Computed values

| Crystal | Symmetry | Method | Bulk modulus [GPa] | measured |
|---|---|---|---|---|
| Cr₂MnPd₉ | No. 123 | r2SCAN meta-GGA | 168 | - |
| LaAl3Ge2 | P63/mmc | r2SCAN meta-GGA | 74 | - |
| Zr2MnRh | P4/mmm | r2SCAN meta-GGA | 116 | - |
| Ni₂FePdO₆ | No. 146 | r2SCAN+U | 197 | - |
| Y2ScPt7P3 | I-4m2 | r2SCAN meta-GGA | 178 | - |
| Zr₃Ni₂Cu₄ | No. 189 | r2SCAN meta-GGA | 150 | - |
| calcium magnesium metasilicate | No. 15 | r2SCAN meta-GGA | 80 | bulk modulus = 113 GPa (clinopyroxene, 298 K, adiabatic) |
| Ta₁₀Ge₇ | No. 162 | r2SCAN meta-GGA | 204 | - |
| La₃Pd₂ZnIn₃ | No. 189 | r2SCAN meta-GGA | 74 | - |
| LaMg₇Zn₅ | No. 44 | r2SCAN meta-GGA | 55 | - |
| ZnInGaSeS₃ | No. 1 | r2SCAN meta-GGA | 43 | - |
| Na3Ca3AlP4 | P63mc | r2SCAN meta-GGA | 45 | - |
| SmAlGe | No. 109 | r2SCAN meta-GGA | 85 | - |
| Ca2Pt2InSn3 | Cm | r2SCAN meta-GGA | 73 | - |
| V₂CoRhGe₂ | No. 6 | r2SCAN meta-GGA | 189 | - |
| HgCdSe2 | I-42d | r2SCAN+rVV10 | 54 | - |